## Heusler FeCo2Ge in Fm-3m, Mg substituting for Co, 25% Mg
HSEsol results
density of states within about 0.4 eV of the Fermi level: 0.287 states/eV per atom
spin polarisation near the Fermi level: -25.15 %
net spin moment of the cell: 10.28 μB
largest spin moment on one atom: 3.095 μB

## TaNb2WS8 in Pmm2, Br substituting for S (next to 1 Nb and 2 Ta), 1 in 16
SCAN+rVV10 results
density of states within about 0.4 eV of the Fermi level: 0.399 states/eV per atom

## RuPdAs in #216, neutral arsenic self-interstitial, 48-atom supercell
MS0 results
density of states within about 0.4 eV of the Fermi level: 0.356 states/eV per atom

## Rb₂PdAgF₆ in #139
DFT (r2SCAN) results
density of states within about 0.4 eV of the Fermi level: 0.240 states/eV per atom

## Ru₅Ni₃ in #156
DFT-PBEsol results
density of states within about 0.4 eV of the Fermi level: 1.220 states/eV per atom

## Fe₄Ni₃ in #2
DFT (r2SCAN) results
density of states within about 0.4 eV of the Fermi level: 0.680 states/eV per atom
spin polarisation near the Fermi level: -60.17 %
largest spin moment on one atom: 2.951 μB

## TaMn₂S₆ in #12, neutral hydrogen at an interstitial site, 27-atom supercell
rVV10 results
density of states within about 0.4 eV of the Fermi level: 0.370 states/eV per atom
spin polarisation near the Fermi level: -69.76 %
net spin moment of the cell: 14.39 μB
largest spin moment on one atom: 2.524 μB

## TiCoSi in #189, cadmium-on-cobalt substitution, 1/9 substitution
HSEsol results
density of states within about 0.4 eV of the Fermi level: 0.311 states/eV per atom